compound, symmetry, system, method, calculated band gap [eV], measured
SnBiInTe4, -, "2D sheet, under an in-plane biaxial strain of +1.5%", TPSS, 0.42, -
AlPS4, P-42c, +1% biaxial strain in the (001) plane, DFT (r2SCAN), 2.77, -
Sc2GaAlO6, "R3, no. 146", -, hybrid DFT (HSE06), 6.35, -
Y2Sc2InN5, I4/mmm, +0.5% biaxial strain in the (001) plane, DFT (PBE), 0.35, -
KLi2AuO2, Imm2, -, HSE06@PBE, 2.34, -
WMo3O8, "R-3, no. 148", -, LAK, 0.00, -
GaAlCO, "P63mc, no. 186", same cell size and shape as InAlCO, hybrid DFT (HSE06), 1.28, -
Al6P5As, "P3m1, no. 156", under 3 GPa pressure, GW (G₀W₀@PBE), 1.95, -
Al6P3As2Sb, "C2, no. 5", -, DFT (PBE), 0.98, -
SrFe2GeO6, "P4/mmm, no. 123", under 2 GPa pressure, DFT (PBEsol), 0.00, -
trigonal Se, P3221, "+2% biaxial strain in the (0001) plane, other dimensions held", DFT (LDA), 0.31, "unstrained Se (hexagonal, P3121): band gap = 1.74 eV (300 K)"
Y3In2Al3N8, Cm, -2.4% biaxial strain in the (001) plane, HSE06@PBE, 2.41, -